DFT results

According to r2SCAN meta-GGA, wülfingite (zinc(II) hydroxide) has a ΔHf of -1.28 eV per atom. Measurements on Zn(OH)2 (P212121) find a formation enthalpy of -153.5 kcal/mol, or -1.331 eV/atom (I, 298 K, stable form).

At the HSE06 hybrid DFT level, Li2HfTiRhIrGeSi [R3m, no. 160] shows a theoretical energy gap of 1.99 eV.

According to r2SCAN meta-GGA, barium sulfide (BaS9) [C2, no. 5] has a magnetic moment of 0.00 μB/atom.

At the HSE06 hybrid DFT level, Cu3Ge5P6 [I-43m, no. 217] shows a theoretical direct band gap of 1.14 eV.

According to HSE06 hybrid DFT, Ba2HgS3 [Pnma] has a theoretical energy gap of 2.32 eV.

According to BSE on r2SCAN, SiSF8 [Cmm2, no. 35] has a linear dichroism at the S 1s absorption edge of 2.02 Mb and an E_CBM − E_peak for the first S K-edge XANES peak (BSE) of 8.0 eV.

At the r2SCAN meta-GGA level, strontium gallium aluminum germanide (Sr7Ga4Al6Ge36) [P23, no. 195] shows a magnetic moment of 0.00 μB/atom.

According to r2SCAN meta-GGA, beta-NaFeO2-type zinc germanium dinitride (temperature: 300, grain: 20) has a c-axis lattice thermal conductivity at 300 K from the Boltzmann transport equation with r2SCAN of 67.83 W/(m·K).

According to Boltzmann equation in r2SCAN+U, CmVO4 [I41/amd, no. 141] (remark: without scattering by spins) has a lattice thermal conductivity anisotropy κ_max/κ_min at 600 K (r2SCAN+U, BTE) of 1.20, a minimum over directions of the lattice thermal conductivity κl at 600 K from Boltzmann transport using r2SCAN with a Hubbard U correction of 3.53 W/(m·K) and a mean phonon thermal conductivity κph at 600 K calculated using r2SCAN with a Hubbard U correction of 3.77 W/(m·K).

According to r2SCAN meta-GGA, lead niobate(100) surface [Pbcn, no. 60] has an IP of 5.11 eV.

According to AMSET (r2SCAN's bands fitted to HSE06's, with spin-orbit coupling), CdZnGe2O6 [R3, no. 146] (temperature: 300, bands: hse06, carriers: electrons, doping: 19) has an electron mobility at 300 K (AMSET) of 224 cm²/(V s), an AMSET-calculated n-type mobility at 300 K along the axis with the second-highest mobility of 224 cm²/(V s), a Fröhlich scattering fraction for electrons in the impurity-free crystal at 300 K of 88 %, a polar optical phonon scattering rate of electrons in the pure crystal at 300 K of 27.3 per ps, an AMSET carrier mobility at an n-type doping level of 10¹⁹ cm⁻³ and T = 300 K of 193 cm²/(V s) and an AMSET n-type conductivity at 300 K for n = 10¹⁹ cm⁻³ of 310 S/cm.

According to PBEsol, with the gap widened to HSE06's, SnGeO3 [R-3, no. 148] (carriers: holes) has an electronic dielectric constant with a scissor shift to the HSE06 band gap of 4.1 and a static relative permittivity εr with the bandgap opened to match HSE06 of 9.3.